Computed values

At the r²SCAN level, LuYGe2O7 (space group #5) shows a calculated widest gap near the Fermi level of 4.457 eV and a calculated gap between filled and empty levels of 4.457 eV. At the HISS level, a (11-20) slab of CoVSi (space group #166) (3.7 Å thin film) (remark: doubtful: it includes the strain energy of another functional's geometry) shows a surface energy of 2.22 J/m². At the PBEsol level, a Hf substitutional on Y (Hf(Y)) (3-fold site) in GaIr2Y5 (space group #69) (1/20 substitution) shows a density of states within about 0.4 eV of the Fermi level of 0.928 states/eV per atom. At the HSE06 level, Bi2Ti3HfP2 (space group #156) shows a density of states within about 0.2 eV of the Fermi level of 0.264 states/eV per atom. According to HSEsol, a (111) slab of BiCs2F6 (space group #225) (16.1 Å thin film) has a calculated band gap of 0.00 eV. At the HSE06 level, Ta2O5 (space group #65) shows a calculated widest gap near the Fermi level of 3.574 eV and a calculated gap between filled and empty levels of 3.574 eV. Measurements on Ta2O5 (phase not stated) find a band gap of 3.9 eV. At the PBEsol level, a neutral Mg vacancy (V(Mg)) in PtMgTe (space group #216) (supercell size: 24 atoms) shows a density of states within about 0.4 eV of the Fermi level of 0.190 states/eV per atom. At the AM05 level, a neutral Sc vacancy (11-fold site) in Sc5Sn2Sb (space group I4/mcm) (32-atom cell, from the pure elements) (remark: doubtful: it includes the strain energy of another functional's geometry) shows a defect formation energy of 1.72 eV. At the PBEsol+SOC level, a (111) slab of NpCs2Br6 (space group #225) (12.7 Å thin film) shows a surface energy of 0.06 J/m². At the r²SCAN level, an Au substitutional on Cu (Au(Cu)) in Al5CuTa2 (space group #123) (1/4 substitution) shows a density of states within about 0.4 eV of the Fermi level of 0.512 states/eV per atom. According to r²SCAN+D3(BJ)-ATM, NiAs-type PtSn (space group P63/mmc) has a density of states within about 0.4 eV of the Fermi level of 0.329 states/eV per atom. According to HSEsol, YGe (space group Pnma) has a density of states within about 0.2 eV of the Fermi level of 0.365 states/eV per atom. According to HSE03, a Cl substitutional on O (Cl(O)) in Pb3Zr5O (space group #193) (1/4 substitution) has a density of states within about 0.4 eV of the Fermi level of 0.455 states/eV per atom. According to HSE06, a (110) slab of TaZrC (space group #12) (6.1 Å thin film) has a density of states within about 0.2 eV of the Fermi level of 0.638 states/eV per atom. According to r²SCAN, V3CrPt4 (space group I4/mmm) (remark: doubtful) has a net moment of 0.19 μB per atom. At the r²SCAN+SOC level, a neutral Ru interstitial (Ru(i)) in Ru3TaB (space group #221) (supercell size: 40 atoms) shows a density of states within about 0.4 eV of the Fermi level of 0.383 states/eV per atom. At the r²SCAN level, an Au substitutional on Pd (Au(Pd)) in Pd12V (space group #204) (1/24 substitution) shows a density of states within about 0.4 eV of the Fermi level of 1.167 states/eV per atom. According to HSEsol+SOC, a (100) slab of CoLaBN (space group #129) (16.6 Å thin film) has a calculated band gap of 0.00 eV. At the vdW-DF-C09 level, a Zn substitutional on As (Zn(As)) in Na2KAsI6 (space group #146) (1/4 substitution) shows a calculated widest gap near the Fermi level of 2.390 eV and a calculated gap between filled and empty levels of 0.000 eV. At the revPBE0 level, AlIn2Sc3N6 (space group #10) shows a calculated widest gap near the Fermi level of 2.842 eV and a calculated gap between filled and empty levels of 2.842 eV. At the HSE12 level, a (100) slab of AuPd5 (space group #12) (11.3 Å thin film) shows a density of states within about 0.2 eV of the Fermi level of 0.925 states/eV per atom. At the PBEsol level, a (110) film of MgCo3Al2 (about 8 Å thick, with Tl for the outermost Al) shows a net moment of 0.39 μB per atom. According to PBEsol, GaOsCo3 (space group #8) has a density of states within about 0.4 eV of the Fermi level of 1.230 states/eV per atom, a spin polarisation near the Fermi level of -4.48 % and a largest spin moment on one atom of 0.287 μB. At the HSE06 level, a (100) slab of MoNbN (space group #129) (10.8 Å thin film) shows a density of states within about 0.2 eV of the Fermi level of 0.381 states/eV per atom.